Task: estimate the revPBE result for Cl substituting for Se in MgSc2Se4 in I41/amd (1 in 16) (remark: doubtful).
Answer: net spin moment of the cell 0.004 μB and largest spin moment on one atom 0.001 μB

Q: What does GGA-PBEsol give for the (001) facet of NbTa<sub>2</sub>Si<sub>6</sub> in C222 (19.7 Å film)?
A: The surface energy is 2.7 J/m².

Q: What does GGA-PBE give for the (010) facet of Ga<sub>3</sub>InAs<sub>4</sub> in Cm (8.3 Å film)?
A: The mean distance to the nearest neighbour is 2.488 Å, the distance between the film's outermost nuclei is 6.913 Å and the shortest distance between two atoms is 2.439 Å.

Task: estimate the HSE03 result for MoAsF in R3m.
Answer: calculated band gap 1.6 eV

Task: estimate the r²SCAN result for a neutral Sc-on-Cd antisite defect in Al<sub>2</sub>CdSc<sub>4</sub>Mg in R-3m (32-atom cell, from the pure elements).
Answer: formation energy 1.0 eV

Q: What does GGA-PBEsol give for a neutral vacant S site in LiCsSO<sub>4</sub> in P6<sub>3</sub> (28-atom cell, from the pure elements) (remark: doubtful: it includes the strain energy of another functional's geometry)?
A: The formation energy is 14.3 eV.

Task: estimate the r²SCAN result for a neutral Al vacancy (next to 4 Al, 5 Ta and 3 Ti) in TiTaAl2 in C2/m (36-atom cell).
Answer: mean outward shift of the defect site's first shell of neighbours -0.015 Å and largest shift of a host atom 0.067 Å

Q: What does GGA-PBE give for the (001) facet of MnLaSi<sub>2</sub> in Cmcm (4.0 Å film)?
A: The density of states within about 0.2 eV of the Fermi level is 0.618 states/eV per atom, the spin polarisation near the Fermi level is -21.27 % and the largest spin moment on one atom is 3.226 μB.

Q: What does PW91 give for GaSrGeH in P3m1?
A: The volume is 20 Å³ per atom.

Q: What does GGA-PBEsol give for the (100) surface of In5P2Sb3 in Imm2 (4.4 Å film)?
A: The ionization energy is 5.0 eV.

Q: What does PET-OMat-S+D3(BJ) (machine-learned potential) give for BiSb<sub>3</sub>S<sub>3</sub>Te<sub>3</sub> in Cm?
A: The lowest optical phonon at the zone centre (negative if imaginary) is 35.22 cm⁻¹.

Q: What does GGA-PBE give for a (101)-oriented film of FeMn (about 8 Å thick ({111} on the underlying cubic axes), with Co for the outermost Mn) (remark: doubtful: the cells may be in different spin or electronic states, so their differences needn't come from the stated change)?
A: The work function is 4.8 eV.

Task: estimate the HSE result for the (11-20) facet of CrCuS<sub>2</sub> in R3m (7.0 Å film).
Answer: magnetic moment 0.8 μB per atom

Q: What does r²SCAN give for SnGeSb<sub>2</sub>Te<sub>5</sub> in Cm?
A: The volume is 33 Å³ per atom.

Q: What does LAK give for the (110) facet of NaCl (4.0 Å film)?
A: The electron affinity is 1.7 eV.
Experiment gives NaCl (rock salt, Fm-3m) an electron affinity of 0.5 eV (single crystal, from lowering of Na work function at Na colloids in NaCl, photoconductivity versus photoemission threshold).

Q: What does GGA-PBEsol give for a neutral vacant Cu site in Al<sub>4</sub>CuCo in P4/mmm (24-atom cell, from the pure elements)?
A: The formation energy is 0.8 eV.